GGA-PBEsol predicts that interfacial Pb in the Cu(111)/N-TiN(111) coincidence interface (N-terminated TiN) (A = 0.66 nm² per solute, coincidence lattice of 4:3 surface meshes, azimuthal rotation 30°, TiN strained by -2.4% and -2.4%) (remark: the same calculation in r2SCAN missed its lab check; an idealized interface, with no sites tried inside the TiN) has a Rice-Wang strengthening energy per solute atom (positive = strengthening, negative = embrittling), solute remaining on the TiN surface of -3.72 eV.
RPBE predicts that Fe at the Mo(110)/α-quartz SiO₂(0001) coincidence interface with O-terminated SiO₂ (A = 1.19 nm² per solute, coincidence lattice of 17:6 surface meshes, azimuthal rotation 4.7°, SiO₂ strained by -0.9% and -4.3%) (remark: the same calculation in r2SCAN missed its lab check; an idealized interface, with no sites tried inside the SiO2; the partner has distorted; the conductor would break within itself first; the fracture surfaces are metastable; the bare oxygen-rich face may have a lower form) has a Rice-Wang change in work of separation per solute atom, solute on the Mo fracture surface (negative if embrittling) of 0.06 eV.